First-principles data

PBEsol gives the B1 zinc(II) oxide (0 0 1) surface (10.7 Å thick film) an average distance from each atom to its closest neighbor of 2.122 Å, a film thickness measured between the outermost atomic centers of 8.573 Å and a closest atom–atom distance of 2.105 Å. SevenNet-0 (machine-learned potential) predicts that the (11-20) surface of PtCoO2 [R-3m] (8.4 Å film) has a surface energy γ of 0.6 J m⁻². r²SCAN predicts that nitrogen incorporated on the oxygen sublattice in rutile-type silicon dioxide (12.5% N doping, +1% biaxial strain in the (001) plane) has a total magnetization of the cell of 1 Bohr magnetons and a largest atomic spin magnetic moment of 0.605 Bohr magnetons. PBEsol gives BaSr4Ta2Nb2O15 [P3m1, no. 156] (remark: doubtful: the cell and its end members may not have kept one structure) an E_mix (ref. Ba5Ta2Nb2O15 and Sr5Ta2Nb2O15, both P-3m1) of -1.111 meV atom⁻¹. PBE gives CuAl7 [R-3m, no. 166] an atomic volume of 16 Å^3/atom. r²SCAN+rVV10 predicts that a nanosheet of InGaSeTe (remark: doubtful) has an ionization energy of 5.2 eV. PBEsol gives MgZnAl4O8 [F-43m, no. 216] an E_mix (ref. ZnAl2O4 and MgAl2O4, both Fd-3m) of -1.715 meV atom⁻¹. PBEsol gives Cd3HgSTe2Se [Cm, no. 8] (remark: doubtful: the gap is so narrow that the bands may be crossed or inverted) a computed E_gap of 0.1 eV. PET-MAD-S 1.6 (machine-learned potential) gives the alpha-zirconium monosilicide (1 0 0) surface [Pnma, no. 62] (13.9 Å thick film) a surface energy γ of 2.6 J m⁻². r²SCAN predicts that Ga2Al2Sb3As [Fmm2] has a computed E_gap of 0.7 eV. PBE gives the (100) surface of PdSn [Pnma] (6.2 Å film) an average distance from each atom to its closest neighbor of 2.677 Å, a film thickness measured between the outermost atomic centers of 5.357 Å and a closest atom–atom distance of 2.667 Å. PBE+D3(BJ) gives indium incorporated on the zinc sublattice (next to 4 S) in Cd2Zn2S3Te [P3m1, no. 156] (dopant: In, 25%) a computed energy gap between occupied and unoccupied states of 0.000 eV.